Calculated properties

| crystal | case | theory | remark | result |
|---|---|---|---|---|
| SiO$_{2}$(101) (α-cristobalite, 4.9 single silanols/nm²) | band of the bend of OH bonded to Si (the lower in wavenumber of 2 such; 2 modes per cell) at the reacting site after the step O-HfCl3* + N2H4 → O-HfCl2(NHNH2)* + HCl (earlier: HfCl4 binds at O-H and loses Cl as HCl), 1.6 nm² cell | PBEsol | such values missed their lab check in r2SCAN+rVV10; the product may have lower forms; less sure, as it couples to atoms that were held | harmonic freq. (intensity-weighted avg.) 809 1/cm |
| Si(001)(2×1)-H | band of the twist of BH2 bonded to Ge and Si (mixed with the Ge-B stretch of BH2 bonded to Ge and Si; the higher in wavenumber of 2 such; one mode per cell) at the reacting site after the step BH3(g) + H* → BH2* + H2(g) (at a surface Ge atom next to Si), 2.4 nm² cell | PBEsol | the product may have lower forms | vibrational frequency in the harmonic approximation 615 1/cm |